DFT results

molybdenum (110) (clean starting surface, added nitrogen coverage 4.8 nm⁻²), recoil ejection of Mo from the surface, Mo kicked along the outward surface normal, bonded to the surface by 10 Mo-Mo and 2 Mo-N bonds, 0.94 Å beneath the topmost atom, 0.84 nm² supercell, T = 0 K by r2SCAN → mean length of its Mo-Mo bonds to the surface (before the kick) 2.96 Å, mean length of its Mo-N bonds to the surface (before the kick) 2.04 Å, Bader charge of the kicked Mo (before the kick) 0.61 e, mean Bader charge of the Mo bonded to it (before the kick) 0.23 e, mean Bader charge of the N bonded to it (before the kick) -1.16 e
Ga3AlP4 [P-43m, No. 215], Fe interstitial (Fe_i), atomically ordered alloy, each species in equilibrium with its pure elemental phase by HSE06 (remark: a lower state may be missing; a hybrid suits this metal reservoir poorly; not checked against measurements) → formation energy with Fermi level in mid gap 1.86 eV, most stable charge with Fermi level in mid gap 1 e, formation energy with Fermi level at valence band top (charge +2) 0.18 eV, formation energy with Fermi level at valence band top (charge +1) 0.71 eV, formation energy with Fermi level at valence band top (charge 0) 2.54 eV
amorphous indium zinc oxide with an atomic In:Zn ratio of 1:2, O atom (bonded to 2 In and 2 Zn at 1.94 to 2.34 Å), quenched structure 6, no defects by r2SCAN (remark: such values missed their lab check; a learned potential made the glass) → quadrupole coupling C_Q of ¹⁷O -2.10 MHz, field-gradient asymmetry η 0.65
wurtzite AlN [P63mc], B on Al's site next to interstitial N, charge +3, Cs symmetry, local vibrational mode: the 3rd highest of 5, shared by the defect's N and B by r2SCAN (remark: the structure may be metastable in r2SCAN) → harmonic wavenumber 1190 cm-1, harmonic wavenumber (¹⁵N in place of ¹⁴N at the defect's N) 1169 cm-1, harmonic wavenumber (¹⁰B in place of ¹¹B at the defect's B) 1199 cm-1, harmonic wavenumber (¹⁵N in place of ¹⁴N at an N 1.30 Å from the defect's N) 1183 cm-1
hydrogen-passivated Ge(100)-2×1 surface with one hydrogen atom on each dimer atom, etch step (*Ge)Ge(OH)3 + HF(g) → *GeH + GeF(OH)3(g) (HF breaking the last Ge-Ge back bond; once the site has reacted with 2 H2O), cell area 1.28 nm² by HSE06-D3(BJ)//r²SCAN+rVV10 with a ωB97M-V cluster correction (remark: not checked against measurements; may include the relief of strain in an etched pit) → reaction energy (from the separated reactants to the separated products) -0.01 eV, reaction energy (from the separated reactants to the adsorbed products, before desorption) -0.47 eV, desorption energy of the gaseous product 0.47 eV
a-SiO2 (4.1 OH/nm²), Cl atom (in a molecule with no bond to the surface; bonded to Si; one of 2 alike) of intact adsorbed SiMe2Cl2, surface coverage 0.69 nm⁻² by PBEsol ΔSCF on r²SCAN+rVV10 geometries (remark: not checked against measurements; one small patch, and a learned potential made the glass; the surface is metastable, as it has a lower form) → core-level Cl 2p3/2 binding-energy shift (relative to Cl bonded to Si in gaseous SiMe2Cl2) -0.41 eV
monoclinic hafnium oxide, substitutional C on the O site next to substitutional Sc on the Hf site (C_O–Sc_Hf), charge-state-specific ground-state geometry by HSE06 (remark: not checked against measurements) → relaxation volume (charge +2, Fermi level at the valence band top) -1.8 Å³, relaxation volume (charge +2, Fermi level at the conduction band bottom) -1.7 Å³
antipolar Pbca ZrO2 (201) slab in vacuum (8 cation layers), hkl in the 10.1 × 5.3 × 5.1 Å cell setting, 6 H2O/75 Å² adsorbed on each face by one-shot HSE06 on r²SCAN+rVV10 orbitals and geometries (remark: not checked against measurements) → energy relative to the bulk monoclinic (P21/c) phase and free H2O at 0 K 38.6 meV per cation, energy of the crystal that it was cut from relative to the bulk monoclinic (P21/c) phase 54.5 meV per cation
amorphous In-Ga-Zn oxide (In:Ga:Zn = 4:1:1), O atom (bonded to 2 In, 1 Ga and 1 Zn; 2.99 Å from the defect) at an O vacancy holding one H (charge -1; as H on metal; the missing O was bonded to 1 In and 2 Ga; nearest metals Ga at 1.6 Å, In at 1.7 Å, Ga at 2.1 Å, In at 3.5 Å and In at 3.6 Å) by r2SCAN (remark: such values missed their lab check; a learned potential made the glass; it may ionize in a larger cell; metals trap two of the electrons, and in HSE06 such forms are almost never as stable as charge +1) → quadrupole coupling C_Q of ¹⁷O 2.62 MHz, field-gradient asymmetry η 0.84
2H-molybdenum ditelluride, substitutional vanadium on the Mo site by r²SCAN+rVV10 with HSE06 band edges (remark: such peaks were too low in GaN; this method missed its lab check on levels) → emission peak if radiative (electron capture at charge 0) 0.79 eV
InGaZnO4 (space group R3m) with 6.25% Tl substitution on the Zn sublattice (7.7×10²⁰ cm⁻³), Ga/Zn layer-ordered crystal, periodic neutral dopants, pristine r2SCAN cell, no SOC by r2SCAN (remark: not checked against measurements) → Fermi level above the conduction band edge (undoped host with as many electrons in jellium) 1.003 eV
Al(N(CH3)2)2(iPr-amd) adsorbed on Al/Cu-terminated θ-CuAl2(101), iPr-amd: N,N'-diisopropylacetamidinate by detailed balance with unit sticking on rev-vdW-DF2 (remark: this method missed its lab check on binding energies) → log10 of the desorption rate constant in s⁻¹ (200 °C) 2.4, log10 of the desorption rate constant in s⁻¹ (300 °C) 5.8, log10 of the desorption rate constant in s⁻¹ (400 °C) 8.2
amorphous indium gallium oxide with an atomic In:Ga ratio of 1:2, Ga atom (neighbours O at 1.78, 1.79, 1.83 and 1.93 Å; nearest metal In at 3.02 Å; 2.43 Å from the defect) at interstitial H (charge +1; as a hydroxyl; nearest metals Ga at 2.2 Å, Ga at 2.4 Å, Ga at 2.7 Å, Ga at 2.7 Å and Ga at 2.8 Å) by HSE06 ΔSCF on r²SCAN geometries (remark: not checked against measurements; a learned potential made the glass; includes a lasting rearrangement of the glass; without the cell's charged background, about 0.2 eV higher per unit of positive charge) → core-level Ga 2p binding-energy shift (relative to its element's mean in the defect-free film) 0.04 eV
reaction Al(C2H5)(dmap)* → Al(dmap)* + C2H5* on Al-terminated Ni2Al3(10-11), dmap: 1-dimethylamino-2-propoxide by rev-vdW-DF2 (remark: this method puts whole depositions too far uphill) → reaction energy (each species adsorbed separately) -0.09 eV
Ta2AlC [P6_3/mmc, No. 194], vacancy-mediated migration of Zn, Al-site substitutional–vacancy pair, vacancy also on the Al site by r2SCAN → magnetic moment of Zn (at the transition state) 0 μB, relaxation volume (at the transition state) 0.9 Å³, shortest Zn-Ta distance (at the transition state) 2.82 Å, shortest Zn-Al distance (at the transition state) 3.00 Å
hydrogen-passivated Si(100)-2×1 surface with one hydrogen atom on each dimer atom, etch step (*Si)2(*SiH)Si• + C2F6(g) → (*Si)2(*SiH)SiF + CF3(CF2)(g) (the dangling bond taking F from C2F6), cell area 1.18 nm² by HSE06-D3(BJ)//r²SCAN+rVV10 (remark: its k-points omit Γ, so the gap may be too wide) → lowest unoccupied level of the slab (after the step, with any gaseous product gone, relative to vacuum) -3.61 eV
PH3 adsorbed on GaN(0001), with three F for every four top Ga atoms, coverage 0.95 per nm², intact by RPBE-D3//r²SCAN+rVV10 (remark: not checked against measurements; the slab has an unscreened polarization field; a bond of the surface opens) → adsorption energy (negative if bound) -1.76 eV
rutile tin dioxide [P4_2/mnm, No. 136], substitutional Os on the Sn site (Os_Sn), charge +3, spin 1/2, about D2h symmetry, nucleus: Sn with 6 O at 2.03 to 2.18 Å, 3.24 Å from the atom with the most spin, mean of 2 alike by PBEsol on HSE06 geometries → net spin on the atom (in its Voronoi cell) 0.026 electrons
θ-alumina, substitutional Si on the Al site next to an O monovacancy (Si_Al–V_O), charge -1, at a 3-fold site of O, C1 symmetry, atom: the defect's Si, with 3 O and 1 Al as neighbours by HSE06 at r²SCAN's lattice → single-atom (Einstein) wavenumber (stiffest axis, with all other atoms held) 517 cm-1
Pt(CH2CHCH2)* → Pt(CH2CCH2)* + H* on Pt(111) by harmonic transition-state theory on RPBE//rev-vdW-DF2 → log10 of the forward rate constant in s⁻¹ (200 °C) 0.4, log10 of the forward rate constant in s⁻¹ (300 °C) 2.6, log10 of the forward rate constant in s⁻¹ (400 °C) 4.1, log10 of the backward rate constant in s⁻¹ (300 °C, per site at unit coverages) 5.8
4H-silicon carbide [P6_3mc, No. 186], substitutional O on the C site next to substitutional Ti on the Si site (O_C–Ti_Si), 4H polytype, charge -1, spin 1/2, on the hexagonal site of C and the quasi-cubic site of Si, about Cs symmetry, nucleus: Si with 3 C at 1.88 to 1.93 Å and 1 Ti at 2.61 Å, 2.61 Å from the atom with the most spin by DD-PBE0 on HSE06 geometries → net spin on the atom (in its Voronoi cell) 0.011 electrons
amorphous indium zinc oxide with an atomic In:Zn ratio of 1:3, Zn atom (bonded to 4 O; 3.46 Å from the defect) at an O vacancy holding one H (charge -1; as H on metal; the missing O was bonded to 3 In and 1 Zn; nearest metals In at 1.6 Å, In at 2.0 Å, Zn at 2.3 Å, In at 2.7 Å and In at 3.6 Å) by LAK on r²SCAN geometries (remark: such values missed their lab check; a learned potential made the glass; it may ionize in a larger cell; metals trap two of the electrons, and in HSE06 such forms are almost never as stable as charge +1) → quadrupole coupling C_Q of ⁶⁷Zn 25.9 MHz
MgZn7Se8 [F-43m], W on Zn's site, an ordered alloy, on the 4b site with 4 Se neighbours at a mean 2.47 Å by r²SCAN with HSE06 band edges → zero phonon line (hole capture at charge +1) 1.38 eV, relaxation energy (hole capture at charge +1) 0.37 eV, mean phonon energy (hole capture at charge +1) 22 meV, lower bound on the Huang Rhys factor (hole capture at charge +1) 17.0, classical barrier to nonradiative capture (hole capture at charge +1) 0.67 eV, emission width at 300 K (hole capture at charge +1) 0.34 eV
Ge-O acid hydrolysis of GeH3-OH by H3O⁺(aq), 3 additional explicit water molecules, 1 M etchant, associative mechanism by ωB97M-V/SMD//B3LYP-D4 (remark: this method missed its lab check; the change with temperature is unreliable) → Gibbs energy barrier at 80 °C (largest rise from the reactants or any minimum reached first) 43.1 kJ/mol, log10 of the Eyring rate per bond in s⁻¹ (80 °C, 1 mol/L of etchant) 6.5, Gibbs energy barrier at 160 °C (largest rise from the reactants or any minimum reached first) 55.8 kJ/mol, log10 of the Eyring rate per bond in s⁻¹ (160 °C, 1 mol/L of etchant) 6.2